Calculated properties

Within phonons alone in r²SCAN, at 300 K, CaRuH<sub>3</sub> (Pm-3m) is found to have an electron MFP at 300 K from r²SCAN of 65.3 nm. RbBrF6 (R-3m) was studied in r²SCAN, where its ε<sub>inf</sub> equals 2.34, its min ω<sub>opt</sub>(Γ) equals -22 cm^-1 and its top of the phonon spectrum at Γ with the LO–TO correction applied equals 592 cm^-1. VFe<sub>2</sub> (I4/mmm) was studied in r²SCAN, from the Fermi surface, where its average plasma frequency equals 4.59 eV. SbAs (antimony arsenide) (R3m) was studied in r²SCAN+rVV10, where its volume-normalized absorption cross-section of a small spherical particle in water, averaged over λ = 700–1350 nm equals 2.5 μm² per μm³ and its volume-normalized absorption cross-section of a small spherical particle in water, averaged over λ = 400–700 nm equals 7.2 μm² per μm³. MgPt<sub>2</sub>Al<sub>2</sub> (P-3m1) was studied in GGA-PBEsol, where its formation enthalpy equals -0.9 eV atom⁻¹. LaAcC<sub>4</sub> (C2/m) was studied in r²SCAN, where its density equals 6.34 g/cm3, its formation energy ΔE<sub>cp</sub> relative to the most competing phases equals 5 meV/atom, its energy of cohesion equals 6.60 eV atom⁻¹ and its DOS at E<sub>F</sub> equals 0.32 per eV per atom. Within r²SCAN+D4, Hg<sub>3</sub>Sb<sub>2</sub>F<sub>12</sub> (P-1) is found to have a calculated band gap of 2.4 eV. Within PBEsol with the coupling to phonons, LaTc<sub>2</sub>Ga<sub>2</sub>B (P4/mmm) is found to have a Sommerfeld coefficient of 11.27 mJ/(mol K²). Within the Bethe-Salpeter equation (on r²SCAN's bands), elpasolite Cs<sub>2</sub>KAlF<sub>6</sub> (gap: HSE06) is found to have a BSE-calculated electron–hole binding energy of the lowest-lying spin-singlet exciton of 1.413 eV, an energy offset ΔE of the lowest optically bright exciton from the lowest singlet state of 265 meV, a total oscillator strength density of the lowest-lying bright exciton of 15.24 per nm³, an oscillator strength f of the lowest-energy bright exciton, maximized over light polarization of 15.2 per nm³ and a singlet–triplet exchange splitting of the lowest exciton of 226.1 meV. SrZnO<sub>2</sub> (strontium zincate) (Pnma) was studied in an independent-particle absorption spectrum (r²SCAN, shifted to HSE06's gap), where its 589 nm birefringence equals 0.043, its refractive index at 589 nm equals 1.94 and its calculated energy of the absorption threshold above the fundamental gap equals 0.05 eV. Within HSE, RbNaPb<sub>2</sub>O<sub>3</sub> (R32) is found to have a volume of 22 A^3/atom. Within r²SCAN, BaBr2O4 (C2/m) is found to have a formation enthalpy of -0.8 eV atom⁻¹. Mo<sub>2</sub>Si<sub>3</sub> (I4/mmm) was studied in r²SCAN, where its density equals 6.75 g/cm3, its formation energy ΔE<sub>cp</sub> relative to the most competing phases equals 198 meV/atom, its energy of cohesion equals 5.30 eV atom⁻¹ and its DOS at E<sub>F</sub> equals 0.67 per eV per atom. Within GGA-PBEsol, CaMgPb<sub>2</sub> (P4/mmm) (wavelength: 532, thickness: 10) is found to have a yellowness (b*) of 6, a CIELAB chroma C*<sub>ab</sub> of 7, a planar-surface α<sub>s</sub> of 24 %, a visible light transmittance of a film 10 nm thick of 36 %, a width of the photon-energy interval showing hyperbolic behaviour of 0.00 eV and a difference in reflectivity between polarization directions at a wavelength of 532 nm of 17 points. PbBi<sub>2</sub>O<sub>4</sub> (I4/mmm) was studied in r²SCAN+rVV10, where its density equals 9.19 g/cm3, its formation energy ΔE<sub>cp</sub> relative to the most competing phases equals 180 meV/atom and its energy of cohesion equals 3.94 eV atom⁻¹. Within r²SCAN+rVV10, In<sub>2</sub>GeS<sub>2</sub> (R-3m) is found to have a density of 4.73 g/cm3 and an energy of cohesion of 3.65 eV atom⁻¹. Within PBEsol, quasi-harmonic to first order, YbAg<sub>3</sub> (Pmmn) is found to have a direction-averaged linear CTE at 300 K from PBEsol of 22.6 ppm/K, a thermodynamic Gruneisen parameter γ<sub>th</sub> from PBEsol at T = 300 K of 2.35 and an isochoric thermal pressure coefficient at 300 K calculated with the PBEsol functional of 5.06 MPa/K. LuZnGe (P6<sub>3</sub>/mmc) was studied in r²SCAN, where its transport spin polarisation P<sub>t</sub> (negative for minority spin) equals 0.0 %, its minimum plasma frequency over all directions equals 1.62 eV, its highest Drude plasma frequency along any direction equals 3.18 eV, its ρλ product equals 42.8 10⁻¹⁶ Ω m², its resistivity–mean free path product along the most favorable axis equals 32.8 10⁻¹⁶ Ω m² and its resistivity–mean free path product along the least favorable axis equals 109.7 10⁻¹⁶ Ω m². rock-salt thorium(IV) carbide (Fm-3m) was studied in HSE06 with spin-orbit coupling, where its smallest energy separation ΔE between E<sub>F</sub> and a Weyl or Dirac crossing with the HSE06 hybrid functional equals 0.02 eV, its HSE06 separation of the Weyl nodes closest to the Fermi level equals 0.00 Å⁻¹, its HSE06 minimum energy gap on a sphere centered on the Weyl/Dirac point nearest E<sub>F</sub> equals 0.164 eV and its log₁₀(n<sub>e</sub>/cm⁻³) at 300 K from HSE06 equals 21.0. HgICl (Pmm2) was studied in HSE06+D3, where its calculated minimum direct energy gap equals 1.90 eV, its density equals 6.05 g/cm3 and its formation energy ΔE<sub>cp</sub> relative to the most competing phases equals 38 meV/atom. Within r²SCAN, KTaSiO<sub>5</sub> (P4<sub>1</sub>) is found to have a formation enthalpy of -3.0 eV atom⁻¹. Pb<sub>4</sub>CdTe<sub>5</sub> (I4/m) was studied in r²SCAN+rVV10, where its formation enthalpy equals -0.5 eV atom⁻¹. Within r²SCAN, AlB2-type scandium diboride is found to have a 300 K resistivity of 8-nm-wide square nanowires calculated with the r²SCAN functional of 20.0 μΩ-cm. Within r²SCAN+rVV10, RbPH2S4 (Fdd2) is found to have a calculated minimum direct energy gap of 3.14 eV. Within r²SCAN, Be<sub>7</sub>GeN<sub>6</sub> (R-3m) is found to have a density of 3.39 g/cm3, a formation energy ΔE<sub>cp</sub> relative to the most competing phases of 72 meV/atom and an energy of cohesion of 5.25 eV atom⁻¹. ScMoTc2 (Fm-3m) was studied in r²SCAN (remark: the magnetic order is undecided), where its magnetization M equals 0.1 μB per atom. MgNb<sub>2</sub>B<sub>6</sub> (P6/mmm) was studied in phonons alone in r²SCAN, at 300 K, where its electron MFP at 300 K from r²SCAN equals 7.2 nm. NaPbF<sub>3</sub> (P6<sub>3</sub>) was studied in r²SCAN, where its maximum thickness-mode coupling k_t² for longitudinal bulk acoustic waves equals 20.0 %, its highest longitudinal piezoelectric charge constant equals 21.2 pC/N, its maximum longitudinal piezoelectric stress coefficient equals 1.19 C m⁻², its max. clamped-film piezoelectric constant e31,f equals 0.70 C m⁻², its maximum longitudinal piezoelectric voltage coefficient equals 148.4 mV m/N and its largest ratio of the squared effective piezoelectric coefficient e<sub>31</sub>,f to the absolute permittivity equals 3.5 GPa. Within r²SCAN, Sm2ThAlC (P4/mmm) is found to have a density of 7.47 g/cm3, a formation energy ΔE<sub>cp</sub> relative to the most competing phases of 11 meV/atom and a DOS at E<sub>F</sub> of 0.43 per eV per atom. Au2GaAl3 (Pn-3m) was studied in r²SCAN, where its formation enthalpy equals -0.4 eV atom⁻¹. Within r²SCAN+U, LiGaF<sub>4</sub> (Cmmm) is found to have a density of 4.06 g/cm3. BaMgIn3 (I-4m2) was studied in r²SCAN+rVV10, where its planar-surface α<sub>s</sub> equals 43 %, its plasmonic FOM (−Re ε/Im ε) at 633 nm equals 0.00, its reflectance at 633 nm equals 57 %, its visible light transmittance of a film 10 nm thick equals 20 % and its difference in reflectivity between polarization directions at a wavelength of 633 nm equals 6 points.